Computed values

TiTaW2 (space group No. 47) was studied in HSE06, where its lowest zone-center optical phonon frequency (negative if imaginary) equals 129.4 cm-1.

Au5Sn (space group R32) was studied in PBEsol+D3(BJ), where its DOS within ~0.2 eV of EF equals 0.280 states/eV per atom.

Ca3ZnO4 (space group No. 6) was studied in PBEsol, where its electron band mass equals 0.37 mₑ.

Ca3Zn2P4 (space group No. 12) was studied in PBEsol, where its Hill shear modulus equals 42.09 GPa, its VRH Young's modulus equals 104.0 GPa, its Poisson's ratio (Voigt–Reuss–Hill average) equals 0.235, its longitudinal sound speed in the polycrystalline material equals 5.874 km s⁻¹, its polycrystalline shear wave velocity equals 3.458 km s⁻¹ and its Debye characteristic temperature from elastic data equals 422.8 K.

Within Stillinger-Weber (force field), HgZn3SeS3 (space group Pmm2) is found to have a compression modulus of 77 GPa.

Within r2SCAN, NaIn2I2Cl (space group No. 15) is found to have an I–neighbour distance averaged over the 6 closest atoms of 3.394 Å and a Cl–neighbour distance averaged over the 6 closest atoms of 3.148 Å.

Within vdW-DF-cx, ordered In0.5Ga0.5S0.5Se0.5 (space group No. 160) is found to have an atomic volume of 25.8 Å³/atom.

TiCoAg (space group No. 107) was studied in PBEsol, where its elastic tensor component C13 equals 124.2 GPa, its elastic tensor component C33 equals 185.0 GPa, its elastic tensor component C44 equals 73.86 GPa and its Poisson's ratio (Voigt–Reuss–Hill average) equals 0.385.

Within LDA, Li3SbSe4 (space group No. 215) is found to have a calculated Eg^dir of 1.622 eV.

Mo2TiSi3 (space group No. 38) (+1.5% uniaxial deformation along [010]) was studied in HSE06, where its lowest zone-center optical phonon frequency (negative if imaginary) equals 121.0 cm-1.

Cd3HgZn2Se6 (space group No. 8) was studied in PET-OMAD-S (machine-learned potential), where its atomic volume equals 26.3 Å³/atom.

Within r2SCAN, La2Ag3AuSi4 (space group No. 21) is found to have a longest Au bond length in the first coordination shell of 2.595 Å.